Computed values

| crystal | symmetry | system | theory | net unpaired spin on all chlorine atoms combined [electrons] | net unpaired spin on all oxygen atoms combined [electrons] | net unpaired spin on all zirconium atoms combined [electrons] |
|---|---|---|---|---|---|---|
| monoclinic zirconium(IV) oxide | P2_1/c | complex of Cl incorporated on the O sublattice and an O interstitial (Cl_O–O_i), charge state -2, total spin 1/2, O site with CN = 3 (avg. O–Zr 2.09 Å), point group ≈ C1 | PBEsol on HSE06 geometries | 0.01 | 0.29 | 0.69 |